1. gaseous (tert-butylimido)tris(diethylamido)niobium (Nb(NtBu)(NEt2)3), C atom (bonded to 3 H and C; the lower in binding energy of 2 such; one of 3 alike), isolated molecule: PBEsol ΔSCF on r2SCAN+rVV10 geometries (remark: its lab check passed, but lacked some of these elements) E_B(C 1s) (E_vac = 0, calibrated to one experimental line) 289.79 eV, ΔBE(C 1s) vs. gas-phase CH4 (reference C bonded to 4 H) -1.05 eV
2. F on O's site in amorphous In-Zn oxide (In:Zn = 5:1), at an O site originally bonded to Zn at 1.97 Å, Zn at 2.01 Å, In at 2.16 Å, In at 2.18 Å: DFT-HSE06 (remark: a learned potential made the glass; not checked against measurements; one site in one model) transition level ε(+1/-1) measured down from the CBM -1.29 eV
3. aqueous oxidation of the Si-H bond of Si(OH)-H on an edge of a ten-atom cage cut from silicon and capped with H, as on a (100) face (a cluster model of silicon) by peracetic acid, 3 further explicit waters, etchant at 1 mol/L, multistep oxidation: ωB97M-V/SMD//B3LYP-D4 (remark: this method missed its lab check) gas-phase electronic component of the free-energy barrier at 25 °C 43.6 kJ mol⁻¹, ΔΔG‡_solv (continuum model, 25 °C) -7.2 kJ mol⁻¹, contribution of the zero-point energy change to the free energy of activation at 25 °C 1.3 kJ mol⁻¹, thermal enthalpy contribution to the Gibbs free energy of activation at 25 °C 0.1 kJ mol⁻¹, contribution of the entropy of activation to ΔG‡ at 25 °C (−TΔS‡) 58.4 kJ mol⁻¹
4. amorphous In-Ga-Zn oxide (In:Ga:Zn = 1:1:4), O atom (bonded to 4 Zn; 3.36 Å from the defect) at interstitial H (charge -1; as H on metal; nearest metals Zn at 1.7 Å, Zn at 1.8 Å, Zn at 2.4 Å, Zn at 2.6 Å and Zn at 2.6 Å): LAK on r2SCAN geometries (remark: such values missed their lab check; a learned potential made the glass; usually not the lowest form at this charge) NQCC C_Q for ¹⁷O -2.43 MHz
5. cubic Y2O3 (Ia-3), H_i-N_O pair, in its lowest form at each charge: DFT-HSE06 (remark: the pair may not be bound; the supercell may bias an open shell's anisotropy; not checked against measurements) algebraically smallest eigenvalue of P_ij, the elastic dipole tensor, in the +3 charge state with E_F at the valence-band edge (positive if the crystal expands) 4.4 eV, P_2 (principal elastic dipole components ordered P_1 ≤ P_2 ≤ P_3, positive = expansive), q = +3, E_F = E_VBM 9.6 eV, largest principal value of the elastic dipole tensor in charge state +3 with the Fermi level at the VBM (positive for lattice expansion) 14.6 eV
6. bare Ru(0001), band of the antisymmetric C-H stretch of CH3 bonded to three Ru (one mode per cell) at the reacting site before the step Me* + H* → CH4 (earlier: CH4 dissociates at a bond to H), 1.0 nm² cell: DFT-PBEsol (remark: not checked against measurements) IR intensity per cell with the field normal to the surface 0.2 km/mol
7. polar orthorhombic (Pca21) ZrO2 with Gd on 6.25% of the cation sites and compensating vacancies on 1.56% of the O sites, (111) film at -2% biaxial strain, one quasi-random Zr30Gd2O63 cell, uniform polarization reversal with oxygen crossing the cation planes, through Pbcm: DFT-PBEsol (remark: the same calculation in r2SCAN+rVV10 missed its lab check; the polar phase is strongly distorted; real films switch at far lower fields) theoretical intrinsic coercivity from the steepest slope of the polarization-reversal path, forward 13.5 MV/cm, E_c,int from the path's maximum slope, backward direction 13.3 MV/cm
8. an extra O atom in amorphous Ta4N, in one cell, at the most stable site, with nearby atoms Ta 2.11, Ta 2.12, Ta 2.14, Ta 2.16, Ta 2.20 Å away: DFT-r2SCAN (remark: a learned potential made the glass) ω_min of the three O vibrational modes in the frozen-host approximation 390 cm^-1, frequency of the second-lowest of the three oxygen vibrational modes with the host held fixed 486 cm^-1, vibrational frequency ν_max of O (highest of 3 modes, fixed host) 554 cm^-1
9. L10 TiGa (P4/mmm): DFT-PBEsol (remark: not checked against measurements) Fermi surface area (both spin channels included) 32.4 Å⁻², average Fermi velocity 4.76 ×10⁵ m/s, Fermi-level DOS per atom 0.678 states/(eV atom)
10. TiCl adsorbed on N/Ti-terminated TiN(100): rev-vdW-DF2 nearest-neighbour Ti_ads–N_surf distance 1.86 angstrom, shortest bond between an Ti atom of the adsorbate and an Ti atom of the surface 2.87 angstrom, nearest-neighbour Cl_ads–Ti_surf distance 2.70 angstrom, adsorbate Ti–Cl bond length 2.32 angstrom
11. HfO2 (Pca21), interstitial Ti: DD-RSH-CAM Ti–O nearest-neighbour bond length for charge +4 1.87 angstrom, Ti–O nearest-neighbour bond length for charge +3 1.92 angstrom, Ti–O nearest-neighbour bond length for charge +2 1.93 angstrom, Ti–O nearest-neighbour bond length for charge +1 1.96 angstrom, Ti–O nearest-neighbour bond length for charge 0 2.03 angstrom, Ti–O nearest-neighbour bond length for charge -2 2.04 angstrom
12. thermal (plasma-free) ALD of Co on Co(0001), Co2(CO)8 + H2 chemistry, doses: 10 Pa for 2 s then 100 Pa for 10 s, with 5 s purges: a mean-field microkinetic model on rev-vdW-DF2 (worse than guessing on published processes) (remark: this model missed its lab check; may miss an oxide, with no Hubbard U; the model has no sink for the precursor's carbon, so any that stays limits growth; unlimited, CVD-like growth from an endless supply of gas, with solid C favoured) net Co gain per ALD cycle at a substrate temperature of 100 °C 28 atoms/nm², net Co gain per ALD cycle at a substrate temperature of 200 °C 19000 atoms/nm²
13. Al0.25Ga0.75N/Si3N4 heterostructure formed on the polar surfaces of Al0.25Ga0.75N, Si atom (bonded to 3 N at 1.76 to 1.82 Å; 1.6 Å from the defect's centre; 3.8 Å into the amorphous Si3N4 from the interface at the metal face (0001) of Al0.25Ga0.75N) at an N vacancy (charge -1; 3.4 Å into the amorphous Si3N4 from the interface at the metal face (0001) of Al0.25Ga0.75N) in a stack: r2SCAN ΔSCF on HSE06 geometries (remark: atoms' shifts narrowly missed their lab check; one small model of the interface; the frozen core made Si's shifts 12% too large in test molecules) Si 2p core-level shift with respect to the mean binding energy in the interior of a-Si3N4 without the defect -2.21 eV
14. a-InGaZnO (In:Ga:Zn = 1:3:2), Zn atom (neighbours O at 1.90, 1.91 and 2.00 Å; H at 1.85 Å; nearest metal Zn at 2.74 Å; 1.66 Å from the defect) at an O vacancy holding two H (charge +1; as one H on metal and a hydroxyl; the missing O was bonded to 2 Ga and 2 Zn; nearest metals Zn at 1.7 Å, Ga at 1.9 Å, Ga at 2.3 Å, Zn at 2.5 Å and Ga at 3.4 Å): DFT-r2SCAN (remark: not checked against measurements; a learned potential made the glass; it may ionize in a larger cell; the isotropic part lacks core polarization; this form is never the stable one in HSE06) isotropic HFCC of ⁶⁷Zn 136 MHz, principal ⁶⁷Zn hyperfine coupling constant of smallest magnitude 129 MHz, principal ⁶⁷Zn HFCC (middle in magnitude) 131 MHz, zinc-67 principal hyperfine parameter A of largest magnitude 150 MHz
15. AlCl3* → AlCl2* + Cl* on Al/Ir-terminated IrAl(110): r2SCAN+rVV10//rev-vdW-DF2 (remark: the same calculation in rev-vdW-DF2 missed its lab check; the saddle is mainly another motion than the bond's breaking) activation energy from the adsorbed reactant 0.16 eV, E_TS − E(gas-phase reactant) -2.14 eV
16. clean (110) facet of W, reaction HfCp(OMe)3 → C8H13HfO3* + H* (by C-H scission; HfCp(OMe)3 = (cyclopentadienyl)trimethoxohafnium) at a full inhibitor layer of acetic acid (bound by AcOH → C2H3O2* + ½ H2; 7.4 per nm²), 1.48 nm² cell: r2SCAN+rVV10 (remark: not checked against measurements; the inhibitors move aside, over an unknown barrier) transition-state energy relative to the separated reactants 2.34 eV, activation energy from the adsorbed state 2.92 eV, TS energy on the inhibited surface relative to that on the uninhibited surface, each at its best site 5.63 eV, reaction energy before product desorption, relative to the separated reactants 1.86 eV
17. gaseous MeN=CH2, name: N-methylmethanimine: ωB97X-D3(BJ) sum of Hirshfeld atomic charges in the CH2 group 0.11 e, N partial atomic charge (Hirshfeld) -0.20 e, sum of Hirshfeld atomic charges in the CH3 group 0.09 e
18. H atom adsorbed on Mo(110) at a H precoverage of 5.3 nm⁻², 1.12 nm² cell: rev-vdW-DF2 (remark: this method missed its lab check on clean surfaces) reaction energy of formation from gaseous H2 -0.87 eV, ΔE_ads relative to the clean surface (positive = weaker adsorption) -0.17 eV
19. MnP-type NiSi, point defect Mg_Ni: RPBE (remark: not checked against measurements) relaxation volume 10.7 Å^3, rate of change of formation energy with (001) in-plane biaxial tensile strain -123 meV/%, strain coefficient of the formation energy for uniaxial stress along [100], tension positive -28 meV/%
20. the gas-phase dissociation GaMe(NH2)2⁺ → GaMe(NH2)⁺ + NH2: ωB97M-V//ωB97X-D3(BJ) (remark: not checked against measurements) dissociation energy D_0 1.45 eV
21. AlMe3 adsorbed on Si0.5Ge0.5(100)-(2×1), with one Cl on each dimer atom, coverage 0.82 per nm², reacted: split into AlC2H6Cl (with Cl from the surface, on Cl) and CH3 (on Si), 1 Al-C bond opened: HSE06-D3//r2SCAN+rVV10 (remark: not checked against measurements; one random arrangement of the alloy; counts from the monomer, though the vapour can be largely dimers; other products may be lower) reactive adsorption energy relative to the gas-phase molecule (negative = exothermic) -1.67 eV
22. the gas-phase abstraction Ir(EtCp)(chd) + H → Ir(cyclo[C(CHCH3)CHCHCHCH])(chd) + H2, chd: 1,3-cyclohexadiene: ωB97X-D3(BJ) reacting C-H bond length in reactant 1 1.10 angstrom, Mayer's bond order for the reacting carbon-hydrogen bond in the first-listed reactant 0.94, q(Ir) (Hirshfeld, reactant 1) 0.15 e, Hirshfeld atomic charge of the carbon at the reaction centre in the first reactant -0.07 e
23. wurtzite AlN (P63mc), O on N's site: DD-RSH-CAM (remark: this charge state isn't settled) O–Al nearest-neighbour bond length for charge -1 1.74 angstrom, Δr(O) from the lattice site, q = -1 0.90 angstrom
24. zinc-blende InP (F-43m), vacancy of P, charge +2, spin 1/2, about C3v symmetry, nucleus: P with 4 In at 2.55 to 2.56 Å, 6.27 Å from the atom with the most spin, mean of 6 alike: r2SCAN on HSE06 geometries (remark: this charge is never the stable one) spin density integrated over the atom's Voronoi cell 0.004 electrons
25. a-Ta2O5 with an OH site density of 4.7 sites/nm², reaction C5H7O2* + H2 → Hacac + H* at a full inhibitor layer of acetylacetone (enol) (bound by Hacac + OH* → C5H7O2* + H2O; 3.1 per nm²), 1.27 nm² cell, gas at 10 Pa: transition-state theory on ωB97M-V//r2SCAN+rVV10 (remark: r2SCAN+rVV10 missed its lab check on layers' densities and losses; one patch of a glass that a learned potential made; the loss may only thin the layer; the slab has a lower form) log10 of the net rate per site in s⁻¹ at 150 °C, ignoring competing reactions -18.1, log10 of the net rate per site in s⁻¹ at 250 °C, ignoring competing reactions -12.9, log10 of the net rate per site in s⁻¹ at 350 °C, ignoring competing reactions -9.4, log10 of the net rate per site in s⁻¹ at 450 °C, ignoring competing reactions -7.0
26. fluorinated bixbyite In2O3(111), with 3.4 F per nm², reaction In* + 3 F* → In vacancy + InF3(g) at a top In atom (originally bonded to 3 O and 3 F), 1.78 nm² cell: HSE06-D3(BJ)//r2SCAN+rVV10 (remark: not checked against measurements) desorption energy (E_des) of the etch product 6.17 eV
27. ZnO (P63mc) with In on 2.78% of the Zn sites (1.2×10²¹ cm⁻³), periodic array of neutral dopants, at the undoped r2SCAN lattice, no spin-orbit coupling: TASK on r2SCAN geometries (remark: not checked against measurements) Fermi energy above the conduction band edge for jellium doping of the pure host to the same electron density 1.150 eV
28. diamond cubic Si (Fd-3m), Ge on Si's site next to interstitial Co, charge +1, spin 1, about C2v symmetry, nucleus: Si with 4 Si at 2.36 to 2.39 Å and 1 Co at 2.75 Å, 2.75 Å from the atom with the most spin, mean of 4 alike: DFT-HSE06 (remark: the isotropic part lacks core polarization) ²⁹Si Fermi contact term -7.78 MHz, anisotropic ²⁹Si hyperfine constant b (A∥ = a + 2b) -0.71 MHz
29. hydrolysis of Si(OSiH3)2(OCH3)–OSiH3 (a cluster mimicking SiO2) at the Si–O bond promoted by H3PO4(aq), 3 further explicit waters, etchant at 1 mol/L, an alternative to the lowest path found, associative path: PBE0-D3(BJ)/SMD//B3LYP-D4 (remark: this method missed its lab check) maximum Gibbs energy rise from the reactants or any minimum to a later transition state at 25 °C 116.3 kJ mol⁻¹
30. gas-phase electron-impact dissociative ionization SnBr + e⁻ → Sn⁺ + Br + 2e⁻: B2GP-PLYP-D3(BJ)//ωB97X-D3(BJ) (remark: not checked against measurements) thermochemical threshold at 0 K 10.44 eV
31. gas-phase HI activation by RhCl(CO)2 through oxidative addition to yield RhHClI(CO)2: transition-state theory with Eckart tunneling on PBE0-D3(BJ)//ωB97X-D3(BJ) (remark: the same calculation in ωB97M-V missed its lab check on rates; in ωB97M-V at 300 °C it's limited by collisions, so only an upper bound; overstated, as the saddle lies below the reactants; may be far slower at low pressure) log₁₀ of the second-order rate constant (cm³ molecule⁻¹ s⁻¹) in the infinite-pressure limit at 100 °C -9.6, log₁₀ of the second-order rate constant (cm³ molecule⁻¹ s⁻¹) in the infinite-pressure limit at 200 °C -9.6, log₁₀ of the second-order rate constant (cm³ molecule⁻¹ s⁻¹) in the infinite-pressure limit at 300 °C -9.5, log₁₀ of the second-order rate constant (cm³ molecule⁻¹ s⁻¹) in the infinite-pressure limit at 400 °C -9.6
32. glassy InGaZnO4, In atom (bonded to 5 O; 2.89 Å from the defect) at interstitial H (charge +1; as a hydroxyl; nearest metals Zn at 2.5 Å, Ga at 2.5 Å, In at 2.6 Å, Zn at 2.6 Å and In at 2.9 Å): HSE06 on r2SCAN geometries (remark: such values missed their lab check, which had only other elements; a learned potential made the glass; includes a lasting rearrangement of the glass) ¹¹⁵In quadrupolar coupling constant C_Q -143 MHz